First-principles data

PBEsol gives a neutral Sn vacancy (V_{Sn}) in IrPdSnZn (I-4m2) (32-atom supercell) a density of states N(E) averaged over approximately EF ± 0.4 eV of 0.305 states/eV per atom. PBEsol gives a neutral interstitial C atom (C_{i}) in Nb5Pd2 (I4/mmm) (35-atom supercell) a density of states N(E) averaged over approximately EF ± 0.4 eV of 0.851 states/eV per atom. r2SCAN predicts that a neutral Ba vacancy (V_{Ba}) in AgBa2Ir3Sn4 (P-4m2) (30-atom supercell) has a density of states N(E) averaged over approximately EF ± 0.4 eV of 0.638 states/eV per atom. r2SCAN gives a neutral La-on-K antisite in KLaFe2O6 (P4/mmm) (40-atom cell) a density of states N(E) averaged over approximately EF ± 0.4 eV of 0.228 states/eV per atom, a spin polarization P close to the Fermi level of -5.83 % and a maximum local spin moment of 3.411 μ_B. rVV10 gives a neutral Te interstitial (Te_{i}) in Pt3Se5Te5V2 (P1) (30-atom supercell) a density of states N(E) averaged over approximately EF ± 0.4 eV of 0.474 states/eV per atom, a spin polarization P close to the Fermi level of 24.58 %, a total spin magnetic moment of the cell of 4.183 μ_B and a maximum local spin moment of 1.102 μ_B. r2SCAN-L gives C4Ta3Ti5 (R3m) a density of states N(E) averaged over approximately EF ± 0.4 eV of 0.658 states/eV per atom. N12 gives a substitutional Fe impurity at the Al site (Fe_{Al}) (site 2 of 3) in Al5W (P6322) (1 out of 40) a density of states N(E) averaged over approximately EF ± 0.4 eV of 0.264 states/eV per atom, a spin polarization P close to the Fermi level of -0.44 % and a maximum local spin moment of 1.991 μ_B. PBEsol predicts that Mg6Ga5Al (Immm) has a density of states N(E) averaged over approximately EF ± 0.4 eV of 0.354 states/eV per atom, a G_Hill of 27.11 GPa, a Young's modulus (Voigt–Reuss–Hill average) of 69.41 GPa, a ν_VRH of 0.280, a longitudinal sound velocity vl (polycrystalline) of 4.766 km/s and a transverse acoustic velocity vT in polycrystalline form of 2.635 km/s. PBEsol gives a neutral O vacancy (V_{O}) in BaFeO6Os (P312) (27-atom supercell) (remark: doubtful) a density of states N(E) averaged over approximately EF ± 0.4 eV of 0.481 states/eV per atom, a spin polarization P close to the Fermi level of -40.32 %, a total spin magnetic moment of the cell of 2.019 μ_B and a maximum local spin moment of 2.192 μ_B. PBEsol predicts that CoRuY2 (P4/mmm) has a density of states N(E) averaged over approximately EF ± 0.4 eV of 0.826 states/eV per atom. PBEsol predicts that AlC4Ga2GeTa8 (Imm2) has a density of states N(E) averaged over approximately EF ± 0.4 eV of 0.378 states/eV per atom and an energy of mixing ΔE_mix (reference states: Ta4GaAlC2 and Ta4GaGeC2, both in space group P-6m2) of 9.306 meV per atom. PBEsol predicts that a neutral Al vacancy (V_{Al}) in AlFeO6Sr2 (P4/mmm) (40-atom supercell) has a density of states N(E) averaged over approximately EF ± 0.4 eV of 0.492 states/eV per atom, a spin polarization P close to the Fermi level of 21.43 % and a maximum local spin moment of 2.321 μ_B. PBEsol predicts that Nb2V2N5 (Cm) has a density of states N(E) averaged over approximately EF ± 0.4 eV of 0.443 states/eV per atom and an energy of mixing ΔE_mix (reference states: Nb4N5 and V4N5, both in space group I4/m) of 33.34 meV per atom. HSE06 predicts that a substitutional In impurity at the Bi site (In_{Bi}) (next to 8 Bi and 4 Sr) in ordered Sr0.5Ca0.5Bi3 (P4/mmm) (1 out of 24) (remark: doubtful) has a density of states N(E) averaged over approximately EF ± 0.4 eV of 0.447 states/eV per atom. HSE06 gives a neutral Ba vacancy (18-fold site) in Ba3Cu3Si2 (R-3m) (32-atom cell) a density of states N(E) averaged over approximately EF ± 0.4 eV of 0.277 states/eV per atom. r2SCAN+rVV10 gives a neutral Sr vacancy in Sr2Ru3O8 (C2/m) (26-atom cell) (remark: doubtful: the run may have ended in a false, metastable or unconverged electronic or spin state) a density of states N(E) averaged over approximately EF ± 0.4 eV of 0.389 states/eV per atom, a spin polarization P close to the Fermi level of -43.71 % and a total spin magnetic moment of the cell of 11.99 μ_B. r2SCAN predicts that a substitutional Ge impurity at the As site (Ge_{As}) (next to 1 As and 3 Re) in As7Re3 (Im-3m) (1 out of 28) has a density of states N(E) averaged over approximately EF ± 0.4 eV of 0.418 states/eV per atom. r2SCAN+SOC gives U4B3C5 (Pmm2) a density of states N(E) averaged over approximately EF ± 0.4 eV of 1.293 states/eV per atom. PBEsol predicts that Mn3Ni8Sc (P3m1) has a density of states N(E) averaged over approximately EF ± 0.4 eV of 0.929 states/eV per atom, a spin polarization P close to the Fermi level of -32.97 % and a maximum local spin moment of 3.653 μ_B. AM05 gives AsRh4Sn3 (Pm) a density of states N(E) averaged over approximately EF ± 0.4 eV of 0.447 states/eV per atom. r2SCAN predicts that a substitutional Sn impurity at the Fe site (Sn_{Fe}) (next to 8 Fe) in Fe11Si5 (Pm-3m) (9.09% Sn substitution) has a density of states N(E) averaged over approximately EF ± 0.4 eV of 0.512 states/eV per atom, a spin polarization P close to the Fermi level of 36.79 %, a total spin magnetic moment of the cell of 8.304 μ_B and a maximum local spin moment of 2.970 μ_B. OFR2 gives Ag6Ca5Sr (P2/m) a density of states N(E) averaged over approximately EF ± 0.4 eV of 0.681 states/eV per atom. r2SCAN predicts that Ge2HfTa2Ti (I4mm) has a density of states N(E) averaged over approximately EF ± 0.4 eV of 0.488 states/eV per atom. r2SCAN gives a substitutional Ni impurity at the Cu site (Ni_{Cu}) in CuHfPt6 (P4/mmm) (1 out of 4) a density of states N(E) averaged over approximately EF ± 0.4 eV of 0.744 states/eV per atom, a spin polarization P close to the Fermi level of -1.27 % and a maximum local spin moment of 1.204 μ_B.